As measured, Cu2SiS3 (Cc) has a density of 3.63 g/cm³ (low-temperature). r2SCAN+rVV10 gives monoclinic Cu2SiS3 a density of 4.04 g/cm³, an energy above competing phases of 3 meV/atom and a cohesive energy of 4.27 eV/atom. DFT-HSE06 predicts that Ge2As4Te3 (P-3m1) has a band gap by HSE06 of 0.20 eV.